DFT results

Crystal  Case  Functional  Remark  Result
free-standing (111) slab of polar orthorhombic (Pca21) ZrO2 with 8 cation layers  top and bottom surfaces each losing 4 O per 46 Å² cell and gaining 2 F per O lost, polar direction c  r²SCAN+rVV10  not checked against measurements  mean bond length of F bound to 1 cation (at the polarization's positive face) 1.89 Å; mean Bader charge of F bound to 1 cation (at the polarization's positive face) -0.65 e; mean bond length of F bound to 2 cations (at the polarization's positive face) 2.17 Å; mean Bader charge of F bound to 2 cations (at the polarization's positive face) -0.76 e; mean bond length of F bound to 3 cations (at the polarization's positive face) 2.27 Å; mean Bader charge of F bound to 3 cations (at the polarization's positive face) -0.79 e
free-standing (011) slab of polar orthorhombic (Pca21) HfO2 with 8 cation layers  polarization along c, HF adsorbed on both sides, 3 per side per 37 Å² surface cell  r²SCAN+rVV10  not checked against measurements  mean bond length of F bound to 1 cation (at the polarization's negative face) 1.97 Å; mean Bader charge of F bound to 1 cation (at the polarization's negative face) -0.73 e; mean bond length of F bound to 2 cations (at the polarization's negative face) 2.09 Å; mean Bader charge of F bound to 2 cations (at the polarization's negative face) -0.77 e; mean bond length of O bound to 3 cations (at the polarization's negative face) 2.05 Å; mean Bader charge of O bound to 3 cations (at the polarization's negative face) -1.27 e
free-standing (101) slab of polar orthorhombic (Pca21) Hf0.5Zr0.5O2 with 8 cation layers  1×2 slab, polar along c, layer-by-layer Hf/Zr ordering, each 74 Å² cell carrying 1 added F⁻ on its positive face and 1 F in place of O on its negative face  r²SCAN+rVV10  not checked against measurements  mean bond length of F bound to 1 cation (at the polarization's negative face) 1.91 Å; mean Bader charge of F bound to 1 cation (at the polarization's negative face) -0.71 e; mean bond length of O bound to 2 cations (at the polarization's negative face) 2.00 Å; mean Bader charge of O bound to 2 cations (at the polarization's negative face) -1.25 e; mean bond length of O bound to 3 cations (at the polarization's negative face) 2.12 Å; mean Bader charge of O bound to 3 cations (at the polarization's negative face) -1.31 e